Computed values

Co2 Gd2 I1 (P-6m2, No. 187); r2SCAN meta-GGA; magnetic moment per atom 0.00 μB/atom
Mn1 Zr4 (I4/m, No. 87); r2SCAN meta-GGA; magnetic moment per atom 0.00 μB/atom
C<sub>10</sub>H<sub>8</sub>MnN<sub>14</sub> (P-1, No. 2); r²SCAN+rVV10; magnetic moment per atom 0.00 μB/atom
Zr3Co2Pd (P4/mmm); r2SCAN meta-GGA; magnetic moment per atom 0.00 μB/atom
Br1 C1 Ce1 (C2/m, No. 12); r²SCAN+rVV10; magnetic moment per atom 0.00 μB/atom
Co2 Ni1 V1 (P4/mmm, No. 123); r2SCAN meta-GGA; magnetic moment per atom 0.22 μB/atom
Zr6ZnBi (Pm-3); r2SCAN meta-GGA; magnetic moment per atom 0.15 μB/atom
Na2 Pa1 S4 Ti1 (P2/m, No. 10); r2SCAN meta-GGA; magnetic moment per atom 0.00 μB/atom